Q: What does PBE give for Ru2Ni2SiGe3 (Pm, No. 6) (on the lattice of Co2Ni2SiGe3)?
A: The density of electronic states g(E) within roughly 0.2 eV on either side of the Fermi level is 0.321 states/eV per atom.

Q: What does optB88-vdW give for SnPb3Se2Te2 (Pm, No. 6)?
A: The calculated minimum direct band gap is 0.316 eV.

Task: estimate the LDA result for FeCoPdMn (Pmmm, No. 47).
Answer: total magnetic moment per atom 2.10 Bohr magnetons per atom

Task: estimate the PBEsol result for Ti3Ni2Al4 (C222, No. 21).
Answer: density 4.624 g/cc, mean NN distance 2.540 Å, lattice parameter a 4.671 Å, unit cell dimension b 8.546 Å, unit-cell parameter c 6.638 Å and average distance from the Ti site to the atoms in its nearest-neighbour shell 2.770 Å

Q: What does PBEsol give for Sn4Ge3C (P-43m) (+1.2% uniaxial strain along [111])?
A: The strain-induced change in total energy is 0.991 meV/atom and the uniaxial stress (tension positive) is 1.188 GPa.

Task: estimate the PBE+D3 result for trigonal Te (-0.8% biaxial strain in the (0001) plane).
Answer: strain-induced change in total energy 1.032 meV/atom and mean biaxial stress (tension positive) -0.559 GPa

Q: What does PBEsol give for CsLiTaNbO6 (R3m, No. 160)?
A: The v_t (polycrystal) is 2.161 km/s and the Debye temperature (elastic) is 305.7 K.

Q: What does PBE give for MgTi11Si8 (P4/m, No. 83) (+1.6% biaxial strain in the (001) plane)?
A: The lattice strain Δd/d_0 of the (001) planes is -1.657 %.

Q: What does PBEsol give for Cs2ThF6 (P-62m, No. 189)?
A: The calculated minimum direct band gap is 6.461 eV.

Q: What does GLLB-SC give for arsenopyrite-type RuSbS (+0.75% uniaxial strain along [010])?
A: The electron effective mass is 1.55 mₑ.

Task: estimate the PBE result for D019 Fe3Sn (P63/mmc).
Answer: density of electronic states g(E) within roughly 0.2 eV on either side of the Fermi level 0.635 states/eV per atom, spin polarisation near the Fermi level -2.72 % and largest on-site spin moment 2.338 Bohr magnetons
As measured, Fe3Sn (P63/mmc) has an ordered moment of 2.27 μB (D0_19, for Fe, 77 K).

Task: estimate the HSE06@PBE result for a free-standing 2D crystal of GaSe (-1.2% biaxial strain in its plane).
Answer: calculated energy band gap 3.21 eV